Computed values

MgZnSe2 [P3m1] (-1.5% biaxial strain in the (0001) plane) was studied in PBEsol on HSE06 bands+SOC, where its direction-averaged μe at room temperature equals 488.0 cm² V⁻¹ s⁻¹, its average in-plane electron mobility at room temperature (strain plane) equals 503.8 cm² V⁻¹ s⁻¹, its μe at room temperature (⊥ strained plane) equals 456.4 cm² V⁻¹ s⁻¹, its isotropically averaged hole mobility (T = 300 K) equals 51.14 cm² V⁻¹ s⁻¹, its mean in-plane hole mobility at room temperature (plane of strain) equals 67.02 cm² V⁻¹ s⁻¹ and its out-of-plane hole mobility at room temperature (normal to the strain plane) equals 19.38 cm² V⁻¹ s⁻¹.
Within PBEsol on HSE06 bands+SOC, TiSiC2 [R3m] (remark: doubtful) is found to have a direction-averaged μe at room temperature of 60.04 cm² V⁻¹ s⁻¹, a μe in the basal plane at room temperature of 63.59 cm² V⁻¹ s⁻¹, a c-axis electron mobility μn (300 K) of 52.93 cm² V⁻¹ s⁻¹, an average in-plane electron mobility at room temperature (strain plane) of 63.59 cm² V⁻¹ s⁻¹ and a μe at room temperature (⊥ strained plane) of 52.93 cm² V⁻¹ s⁻¹.
ordered Mg0.5Zn0.5O [R3m] (-0.75% (0001) biaxial strain) was studied in PBEsol on HSE06 bands+SOC, where its direction-averaged μe at room temperature equals 189.6 cm² V⁻¹ s⁻¹, its average in-plane electron mobility at room temperature (strain plane) equals 184.8 cm² V⁻¹ s⁻¹ and its μe at room temperature (⊥ strained plane) equals 199.2 cm² V⁻¹ s⁻¹.
BeZnSe2 [R3m] was studied in PBEsol on HSE06 bands+SOC, where its direction-averaged μe at room temperature equals 175.7 cm² V⁻¹ s⁻¹, its μe in the basal plane at room temperature equals 162.0 cm² V⁻¹ s⁻¹, its c-axis electron mobility μn (300 K) equals 203.2 cm² V⁻¹ s⁻¹, its average in-plane electron mobility at room temperature (strain plane) equals 162.0 cm² V⁻¹ s⁻¹, its μe at room temperature (⊥ strained plane) equals 203.2 cm² V⁻¹ s⁻¹ and its isotropically averaged hole mobility (T = 300 K) equals 144.5 cm² V⁻¹ s⁻¹.